First-principles data

With r2SCAN, we obtain for Ru2NiAl in Fm-3m (+1% biaxial strain in the (001) plane, other dimensions held) a D(E) averaged from about 0.2 eV below to about 0.2 eV above EF of 1.120 states/eV per atom, an average vF of 2.745 10⁵ m/s, an energy difference ΔE with respect to the unstrained lattice of 3.860 meV per atom and a half-trace of the in-plane stress tensor (compression negative) of 5.031 GPa. Calculations on Ca₂N₂S in C2/c with PET-OMat-S (machine-learned potential) yield a formation energy from the elements of -1.17 eV atom⁻¹. With SevenNet-l3i5 (machine-learned potential), we obtain for Ca₂MgRhO₆ in R-3 a formation energy from the elements of -1.90 eV atom⁻¹. Calculations on Mn₃Sn in Fm-3m with PBEsol+SOC (remark: not the ground state) yield a D(E) averaged from about 0.2 eV below to about 0.2 eV above EF of 1.230 states/eV per atom, a maximum local spin moment of 2.566 μB and a maximum absolute local orbital moment of 0.016 μB. In the lab, Mn3Sn (phase not stated) shows an ordered moment of 3 μB (for Mn, approximate, non-collinear 120 degree order). Calculations on La₃NiN₃ in P4/mmm with HSE06 yield a second-order elastic constant C33 of 272.2 GPa, a second-order elastic constant C44 of 38.76 GPa, a ν (Hill average) of 0.298, a longitudinal wave speed cL in a polycrystal of 5.412 km s⁻¹, an aggregate shear-wave velocity VS of 2.904 km s⁻¹ and a Debye temperature from elastic wave velocities of 372.3 K. Calculations on CsCl-type PdAl (-0.8% (001) biaxial strain) with r2SCAN (remark: doubtful: the k-mesh, or the interpolation on it, may be too coarse) yield a volumetric mass density of 7.813 g/cm3, a mean NN distance of 2.641 Å, a shortest Al–neighbor distance in the first coordination shell of 2.641 Å, a maximum distance from Al to its first-shell neighbors of 2.641 Å and an εzz (z normal to the (001) plane) of 1.389 %. Experimentally, unstrained PdAl (cubic, Pm-3m) has a density of 7.812 g/cm³ (phase stable above 1128 K, X-ray). Calculations on AuAg₂Sn₄ in C2/m with r2SCAN yield a mean atomic volume of 23.4 Å^3/atom. Calculations on ordered NbSe₀.₅S₀.₅ in Cm with GFN1-xTB (tight binding) (remark: doubtful: it includes the strain energy of another functional's geometry) yield an E − E(Pmm2 order, 25% unlike pairs) of 0.064 meV per atom. Calculations on Ge₇C in Pmm2 (+2% (010) biaxial strain) with r2SCAN yield a D(E) averaged from about 0.2 eV below to about 0.2 eV above EF of 0.058 states/eV per atom, an energy difference ΔE with respect to the unstrained lattice of 8.743 meV per atom and a half-trace of the in-plane stress tensor (compression negative) of 3.555 GPa. With PET-MAD-S 1.6 (machine-learned potential), we obtain for Au₈Ag₂InGa in C2/m (Immm configuration) a mean atomic volume of 17.8 Å^3/atom. Calculations on Hg₃Zn₄Te₇ in R3m (R3m configuration, 43% heteroatomic pairs) with HLE16 yield a hole effective mass (harmonic mean over directions) of 0.212 m_e. With SevenNet-0 (machine-learned potential), we obtain for FePd₇ in Fm-3m a B0 of 164 GPa. With LAK, we obtain for Ag₃TlZrS₄ in P-43m (+1% (001) biaxial strain) a hole effective mass (harmonic mean over directions) of 0.871 m_e. With MACE-MPA-0 (machine-learned potential), we obtain for Y₂ScGaN₄ in C2 a formation energy from the elements of -1.26 eV atom⁻¹. With PBEsol, we obtain for ScAg₂O₄ in I4₁/a a mean atomic volume of 11.4 Å^3/atom. With HSE06, we obtain for GaB₄P₄Sb in Imm2 (remark: doubtful) a calculated band gap Eg of 0.40 eV. Calculations on TaW₆Al in R-3m with r2SCAN yield a B0 of 273 GPa. Calculations on Co₈Ge in I4/mmm with PET-OMat-S (machine-learned potential) yield a G_VRH of 83.78 GPa, an E_Hill of 215.0 GPa, a second-order elastic constant C11 of 289.2 GPa, a second-order elastic constant C12 of 84.75 GPa, a second-order elastic constant C13 of 123.9 GPa and a second-order elastic constant C33 of 241.9 GPa. Calculations on Mg3Pt2In2 in R-3m with HSE06 yield a mean atomic volume of 19.1 Å^3/atom. Calculations on Cu₂HgSiS₂Te₂ in Fmm2 with PET-OMAD-S (machine-learned potential) yield a mean atomic volume of 22.9 Å^3/atom. With PET-OMat-S (machine-learned potential), we obtain for B₂SbAs in Cm a mean atomic volume of 16.2 Å^3/atom. Calculations on C₁₄H₁₀In₂Cl₄O₄ in P-1 with rVV10 (remark: doubtful: it relaxed to a cell whose proportions differ from the given one's by over 8%; without LO-TO splitting) yield a highest Γ-point phonon frequency of 3123 cm-1. Calculations on NbNiSi3 in Cmmm with r2SCAN+rVV10 yield a D(E) averaged from about 0.2 eV below to about 0.2 eV above EF of 0.469 states/eV per atom. With r2SCAN, we obtain for Nb₃Ni₄ in I4/mmm (+1.5% (110) biaxial strain) an εzz (z normal to the (110) plane) of -1.249 %.